Simulation summary

compound  system  functional  remark  result
initially clean Ni(110) after adsorption of 17.7 H atoms per nm²  reaction 1/2 H2(g) → H(surface), lateral cell area of 0.68 nm²  rev-vdW-DF2//r2SCAN+rVV10  r2SCAN+rVV10 missed its lab check; its electronic state is in doubt  avg. reaction energy, zero to current coverage -0.42 eV; coverage-averaged reaction energy, 11.8 nm⁻² → this coverage -0.39 eV
AlN(10-10), with one NH2 on each top Al and one H on each top N, after replacing 6.5 NH2 per nm² by F  reaction NH2(surface) + HF(g) → F(surface) + NH3(g), lateral cell area of 0.93 nm²  HSE06//r2SCAN+rVV10  not checked against measurements  avg. reaction energy, zero to current coverage -1.26 eV; coverage-averaged reaction energy, 4.3 nm⁻² → this coverage -1.01 eV